compound & symmetry & case & theory & electronic DOS in a window of about ±0.2 eV centered on the Fermi energy [states/eV per atom] \\
\hline
AgHf & No. 129 & (001) slab, film thickness 6.5 Å & HSE06 & 1.423 \\